Calculated properties

When the recoil ejection of Cl from the surface of initially bare amorphous HfO2, then modified (O replaced by 2 Cl: 0.8 per nm²) (kick along the outward normal to the Cl atom, which has 2 Cl-Hf bonds to the surface and lies 0.44 Å below the highest atom, 1.19 nm² cell at 0 K) is calculated with r2SCAN molecular dynamics (remark: not checked against measurements; the fragment may still share charge with the slab where its flight was stopped; a learned potential made the glass), the estimated kinetic energy remaining in the outward motion of Cl once free of the surface, given a recoil of 7.342 eV is 0.41 eV.
We ran r2SCAN molecular dynamics on the recoil ejection of Cl from the surface of a-Al2O3 with OH (reconstructed) + 3.6 HCl nm⁻² (kick along the outward normal to the Cl atom, which has no covalent bonds to the surface and is outermost, 1.11 nm² cell at 0 K) (remark: not checked against measurements; a learned potential made the glass) and found that its estimated kinetic energy remaining in the outward motion of Cl once free of the surface, given a recoil of 6.957 eV is 0.37 eV and its estimated kinetic energy remaining in the outward motion of Cl once free of the surface, given a recoil of 7.98 eV is 1.51 eV.